We ran DFT-PBE on the Co-Pt-Sn compound Co₅Pt₁₃Sn₂ (space group P4/mmm) and found that its ΔH_f is -0.1 eV atom⁻¹.
We ran r2SCAN+rVV10 on KNi2AlO6 (space group P63/mcm) and found that its ΔH_f is -1.8 eV atom⁻¹.
We ran DFT-r2SCAN on the Np-Au compound NpAu₂ (space group P6/mmm) and found that its ΔH_f is -0.7 eV atom⁻¹.
We ran r2SCAN+rVV10 on Al(OH)₂Br·2H₂O (space group C2/c) and found that its ΔH_f is -1.5 eV atom⁻¹.
We ran r2SCAN+rVV10 on Bi₈B₂₇O₃₆F₉ (space group P1) and found that its ΔH_f is -2.3 eV atom⁻¹.
When B20 RuGe (space group P2₁3) is calculated with DFT-r2SCAN, the ΔH_f is -0.3 eV atom⁻¹.
When the lutetium platinum iodide LuPtI (space group R3̄m) is calculated with r2SCAN+D4, the ΔH_f is -1.2 eV atom⁻¹.
When CeNiPd8 (space group P4/m) is calculated with DFT-r2SCAN, the ΔH_f is -0.3 eV atom⁻¹.